Computed values

When an O atom (bonded to 1 In and 2 Ga; 2.63 Å from the defect) at an O vacancy holding one H (charge +1; as H on metal; the missing O was bonded to 2 In and 2 Ga; nearest metals Ga at 1.9 Å, In at 2.2 Å, Ga at 2.6 Å, In at 2.8 Å and In at 3.5 Å) in a-InGaZnO₄ obtained at a quenching rate of 270 K ps⁻¹ is calculated with r2SCAN meta-GGA (remark: such values missed their lab check; a learned potential made the glass), the nuclear quadrupole coupling constant C_Q of ¹⁷O is 4.73 MHz and the quadrupolar asymmetry parameter ηQ is 0.40.
We ran r2SCAN meta-GGA on an O atom (of a hydroxyl; neighbours Zn at 2.07 Å (which has 4 O), In at 2.22 Å (5 O); H at 0.998 Å; 1.0 Å from the defect) at interstitial H (charge +1; as a hydroxyl; nearest metals Zn at 2.5 Å, In at 2.6 Å, Ga at 2.7 Å, In at 2.8 Å and Zn at 2.9 Å) in a-In–Ga–Zn–O with cation ratio In:Ga:Zn = 1:1:4 (remark: such values missed their lab check; a learned potential made the glass) and found that its nuclear quadrupole coupling constant C_Q of ¹⁷O is 3.76 MHz and its quadrupolar asymmetry parameter ηQ is 0.68.
When an O atom (bonded to 2 In and 1 Ga; 2.44 Å from the defect) at an O vacancy holding two H (charge +2; as one H on metal and a hydroxyl; the missing O was bonded to 4 In; nearest metals In at 2.0 Å, In at 2.3 Å, In at 2.4 Å, In at 2.7 Å and In at 3.6 Å) in a-In–Ga–Zn–O with cation ratio In:Ga:Zn = 2:1:1 is calculated with r2SCAN meta-GGA (remark: such values missed their lab check; a learned potential made the glass), the nuclear quadrupole coupling constant C_Q of ¹⁷O is 4.25 MHz and the quadrupolar asymmetry parameter ηQ is 0.26.
We ran r2SCAN with semicore states on an O atom (bonded to 3 In and 1 Ga at 2.10 to 2.41 Å) in a-In-Ga-O (cation ratio In:Ga = 3:1) (sample 4, generated by quenching, no defect introduced) (remark: such values missed their lab check; a learned potential made the glass) and found that its nuclear quadrupole coupling constant C_Q of ¹⁷O is 3.83 MHz.
We ran LAK on r2SCAN geometries on an O atom (bonded to 1 In, 1 Ga and 1 Zn; 2.97 Å from the defect) at interstitial H (charge +1; as a hydroxyl; nearest metals Ga at 2.5 Å, Zn at 2.6 Å, Zn at 2.6 Å, Ga at 2.7 Å and In at 2.7 Å) in a-In–Ga–Zn–O with cation ratio In:Ga:Zn = 1:1:2 (remark: such values missed their lab check; a learned potential made the glass) and found that its nuclear quadrupole coupling constant C_Q of ¹⁷O is 4.81 MHz.
We ran LAK on r2SCAN geometries on an O atom (bonded to 1 In and 2 Zn; 3.63 Å from the defect) at an O vacancy holding one H (charge +1; as H on metal; the missing O was bonded to 2 In, 1 Ga and 1 Zn; nearest metals In at 1.8 Å, Zn at 2.2 Å, Ga at 2.2 Å, In at 2.5 Å and Zn at 3.4 Å) in amorphous In-Ga-Zn oxide (In:Ga:Zn = 1:3:6) (remark: such values missed their lab check; a learned potential made the glass; includes a lasting rearrangement of the glass) and found that its nuclear quadrupole coupling constant C_Q of ¹⁷O is 4.22 MHz.
We ran LAK on r2SCAN geometries on an O atom (bonded to 2 In and 2 Zn; 3.83 Å from the defect) at interstitial H (charge -1; as a hydroxyl; nearest metals Zn at 2.4 Å, Ga at 2.5 Å, In at 2.6 Å, In at 2.7 Å and In at 2.8 Å) in amorphous In-Ga-Zn oxide (In:Ga:Zn = 5:1:3) (remark: such values missed their lab check; a learned potential made the glass; metals trap two of the electrons, and in HSE06 such forms are almost never as stable as charge +1) and found that its nuclear quadrupole coupling constant C_Q of ¹⁷O is 1.66 MHz.